Crystal & Space group & System & Method & net magnetic moment of the simulation cell (spin only) [Bohr magnetons] & Maximum local spin moment [Bohr magnetons] \\
\hline
Hf2ZrTiO8 & Pm & In(Hf) defect (site 1 of 2), substitution level 1/4 & GGA-PBEsol & 1 & 0.202 \\